Relaxed structures from a DFT study of the aqueous cleavage of the Ta-O bond of TaO(OH)2-OTaO(OH)2 (a cluster model of Ta2O5) by water; 1 further explicit water, hydrolysis

They can include metastable forms and fragments. Learned potentials proposed many of the starting structures.

The reactants' complex (8 H, 9 O and 2 Ta atoms, singlet), relaxed in B3LYP-D4 in a continuum of water:
19
pbc="F F F"
O 2.513 -0.75 -0.028
Ta 1.559 -0.649 1.467
O 2.616 0.04 2.927
O 0.813 -2.375 1.906
O 0.164 0.539 1.027
Ta -0.989 1.258 -0.46
O -0.694 2.994 -0.314
O -1.726 1.215 -2.288
O -2.666 1.076 0.528
O 0.911 0.799 -1.611
O -1.253 -1.137 -0.739
H 3.533 0.349 2.855
H 0.909 -3.172 1.362
H -1.82 0.392 -2.79
H -3.077 1.857 0.928
H 0.802 0.487 -2.523
H 1.589 0.214 -1.177
H -2.087 -1.457 -1.12
H -1.097 -1.68 0.052

The products' complex (8 H, 9 O and 2 Ta atoms, singlet), relaxed in B3LYP-D4 in a continuum of water:
19
pbc="F F F"
O -1.096 2.732 1.937
Ta -0.994 1.377 0.824
O 1.202 1.119 1.231
O -1.031 -0.373 1.778
O -0.234 1.869 -0.939
Ta 0.971 -1.691 -1.22
O 1.711 -3.151 -2.231
O -0.328 -2.317 0.033
O 0.127 -0.411 -2.364
O 2.196 -0.797 -0.287
O -2.802 1.213 0.151
H -0.015 0.494 -1.972
H -1.808 -0.568 2.324
H -0.622 -1.695 0.754
H 1.425 0.926 2.156
H 2.651 -3.39 -2.255
H 1.645 0.406 0.675
H 0.535 2.457 -0.996
H -3.532 1.799 0.401

The reactants' complex (8 H, 9 O and 2 Ta atoms, singlet), relaxed in B3LYP-D4 in a continuum of water:
19
pbc="F F F"
O 2.389 -0.877 -0.037
Ta 1.425 -0.876 1.457
O 2.233 0.256 2.797
O 1.2 -2.674 2.127
O -0.233 -0.166 0.933
Ta -1.306 0.624 -0.593
O -0.347 2.281 -0.156
O -1.859 1.251 -2.341
O -2.936 1.073 0.337
O 0.588 0.136 -1.799
O -1.852 -1.232 -0.935
H 3.036 0.784 2.664
H 1.521 -3.473 1.682
H -1.359 1.303 -3.168
H -3.06 1.947 0.737
H 0.444 -0.469 -2.544
H 1.334 -0.252 -1.265
H -1.526 -2 -0.445
H 0.309 2.363 0.55
